Compound	Symmetry	Theory	Cell volume per atom [Å^3/atom]
BaTmAgSe$_3$	Cmcm	r2SCAN+rVV10	26.1
Mn$_2$Pd$_5$Ge	Pbam	DFT (r2SCAN)	14.8
CaPd$_3$P$_2$	C2/m	DFT (r2SCAN)	16.6
Zr$_2$Ti$_4$Ga$_3$C$_3$	C2/c	DFT (r2SCAN)	14.4
Ca$_3$Ni$_2$Cu$_2$Sb$_4$	P-3m1	DFT (r2SCAN)	22.8
Sc$_3$AlTe$_6$	Cmc2$_1$	r2SCAN+rVV10	28.9
CaLaAgFeO$_6$	Pc	r2SCAN+U	12.8
La3Mn4Si4	I-43m	DFT (r2SCAN)	20.6
CuNiSbSe$_3$	P2$_1$2$_1$2$_1$	DFT (r2SCAN)	21.5
CsReH$_2$Br$_8$	C2/m	r2SCAN+rVV10	29.7
Sc$_4$HfZr$_3$N$_8$	R-3m	DFT (r2SCAN)	11.7
BiTi$_2$Se$_6$	C2/m	r2SCAN+rVV10	24.7
AgNi$_2$I$_6$	P-31m	r2SCAN+U+rVV10	30.7
Ba$_6$InGa	I4/mmm	DFT (r2SCAN)	51.5
Fr$_5$InCl$_6$	C2/m	r2SCAN+rVV10	41.7
Sr$_4$MnAs$_4$	P4$_2$/nmc	r2SCAN+rVV10	28.9
Rh$_2$Zr$_2$O$_7$	Fd-3m	DFT (r2SCAN)	10.9
Ni$_8$RhS$_8$	Fm-3m	DFT (r2SCAN)	14.7
Ta$_4$CrRu$_3$	P4/mmm	DFT (r2SCAN)	15.4
RbK3(NO3)4	R32	DFT (r2SCAN)	17.9
La8Ir3PTe4	R-3m	r2SCAN+rVV10	30.3
Mg2CdPuO6	R3	r2SCAN+U	12.2
Ba2PdPtIn4	Amm2	DFT (r2SCAN)	27.2
Eu$_2$TmTaO$_6$	C2/m	DFT (r2SCAN)	13.7